Calculated properties

r2SCAN run on Zr5AlC3H [P3m1] finished: largest atomic moment = 0.09 μB, magnetisation = 0.05 T, size of the spin polarisation at Fermi level = 48 %
r2SCAN run on AsCoLi [P4/nmm] finished: largest atomic moment = 0.84 μB, magnetisation = 0.00 T, size of the spin polarisation at Fermi level = 0.0 %, lead of parallel spins over the best other order = -16 meV per magnetic atom
r2SCAN run on CuNiPt3Y [P-6m2] finished: largest atomic moment = 0.66 μB, magnetisation = 0.11 T, size of the spin polarisation at Fermi level = 26 %, lead of parallel spins over the best other order = 5 meV per magnetic atom
r2SCAN run on Ca3CdN [Pm-3m] finished: largest atomic moment = 0.39 μB, magnetisation = 0.00 T, lead of parallel spins over the best other order = -97 meV per magnetic atom